Simulation summary

At the optB88-vdW//rev-vdW-DF2 level, Hf(MeCp)N adsorbed on Hf/N-terminated HfN(100) (remark: the same calculation in rev-vdW-DF2 missed its lab check) shows a formation energy referenced to solid Hf and gas-phase CH4, NH3 and H2 of 4.00 eV.
At the r2SCAN+rVV10 level, Sc/Mo co-doped orthorhombic Pbcn HfO2 with 6.25% Sc and 3.12% Mo on the cation sites (relaxed lattice parameters and positions (zero stress), one Hf29Sc2MoO64 SQS, no configurational averaging) shows a Sc effective coordination number of 5.9, a d_mean(Sc), bond length of 2.104 angstrom, a Hf effective coordination number of 5.8, a d_mean(Hf), bond length of 2.078 angstrom, a Mo effective coordination number of 5.4 and a d_mean(Mo), bond length of 1.901 angstrom.